In<sub>4</sub>HgTe<sub>3</sub> in P2/c, No. 13 by PBEsol (remark: without LO-TO splitting) -> highest optical phonon frequency at Γ 119 cm-1
MgPd<sub>2</sub>As in Pnma, No. 62 by PET-MAD-S 1.6 (machine-learned potential) (remark: without LO-TO splitting) -> highest optical phonon frequency at Γ 255 cm-1
ordered Hf<sub>0.6</sub>Ti<sub>0.4</sub>S<sub>2</sub> in C2/m, No. 12 by rVV10 (remark: without LO-TO splitting) -> highest optical phonon frequency at Γ 346 cm-1
YAu4Zn3 in R-3m by PBEsol (remark: without LO-TO splitting) -> highest optical phonon frequency at Γ 184 cm-1
LaPtPdIn in P6<sub>3</sub>mc, No. 186 by PBEsol (remark: without LO-TO splitting) -> highest optical phonon frequency at Γ 167 cm-1
Y<sub>2</sub>BiTe in R-3m, No. 166 by MACE-MPA-0 (machine-learned potential) (remark: without LO-TO splitting) -> highest optical phonon frequency at Γ 143 cm-1
WMo<sub>2</sub>Ge<sub>4</sub>Si<sub>2</sub> in Fmm2, No. 42 by PBEsol (remark: without LO-TO splitting) -> highest optical phonon frequency at Γ 378 cm-1
Sc4IrBi2 in I4/mcm by PBEsol (remark: without LO-TO splitting) -> highest optical phonon frequency at Γ 271 cm-1
Al5P4As in Cm by MACE-MPA-0 (machine-learned potential) (remark: without LO-TO splitting) -> highest optical phonon frequency at Γ 433 cm-1
ScTiTaO6 in P42nm by PBEsol (remark: without LO-TO splitting) -> highest optical phonon frequency at Γ 828 cm-1
WIr<sub>2</sub>Al in P4/mmm, No. 123 by PBEsol (remark: without LO-TO splitting) -> highest optical phonon frequency at Γ 369 cm-1
Ta<sub>8</sub>Au in I4/mmm, No. 139 by EAM (force field) (remark: without LO-TO splitting) -> highest optical phonon frequency at Γ 155 cm-1
MgCd<sub>2</sub>SSe<sub>2</sub> in Imm2, No. 44 by PET-MAD-S 1.6 (machine-learned potential) (remark: without LO-TO splitting) -> highest optical phonon frequency at Γ 330 cm-1
Zr<sub>2</sub>PtNi<sub>2</sub> in P4/mbm, No. 127 by PBEsol (remark: without LO-TO splitting) -> highest optical phonon frequency at Γ 277 cm-1
HgZn2S3 in Fdd2 by Stillinger-Weber (force field) (remark: without LO-TO splitting) -> highest optical phonon frequency at Γ 459 cm-1
Ti<sub>2</sub>PtAl<sub>3</sub> in Cmmm, No. 65 by PET-OMAD-S (machine-learned potential) (remark: without LO-TO splitting) -> highest optical phonon frequency at Γ 350 cm-1
Fe<sub>5</sub>PtPd<sub>4</sub> in P4/mmm, No. 123 by PET-OMat-S (machine-learned potential) (remark: without LO-TO splitting) -> highest optical phonon frequency at Γ 243 cm-1
PtNi<sub>2</sub>Cu<sub>3</sub> in P3m1, No. 156 by MACE-MPA-0 (machine-learned potential) (remark: without LO-TO splitting) -> highest optical phonon frequency at Γ 256 cm-1
MgPbSe2 in R3m by PBEsol (remark: without LO-TO splitting) -> highest optical phonon frequency at Γ 237 cm-1
TaW<sub>2</sub>Mo<sub>8</sub> in C2/m, No. 12 by PET-MAD-S 1.6 (machine-learned potential) (remark: without LO-TO splitting) -> highest optical phonon frequency at Γ 228 cm-1
RuNi<sub>2</sub>Cu in P-6m2, No. 187 by SevenNet-l3i5 (machine-learned potential) (remark: without LO-TO splitting) -> highest optical phonon frequency at Γ 265 cm-1
Hf<sub>2</sub>SiAsTe<sub>2</sub> in P-4m2, No. 115 by LDA (remark: without LO-TO splitting) -> highest optical phonon frequency at Γ 337 cm-1
RhPt<sub>2</sub>Zn in R-3m, No. 166 by PBEsol (remark: without LO-TO splitting) -> highest optical phonon frequency at Γ 236 cm-1
SnSi<sub>2</sub>Ge<sub>3</sub> in C2/m, No. 12 by SevenNet-0 (machine-learned potential) (remark: without LO-TO splitting) -> highest optical phonon frequency at Γ 388 cm-1